Ti5Nb2N7 (space group No. 12) (C2/m ordering, 38% unlike pairs) was studied in PET-OMat-S (machine-learned potential), where its energy relative to the C2/m order with 48% unlike pairs equals -1.193 meV/atom.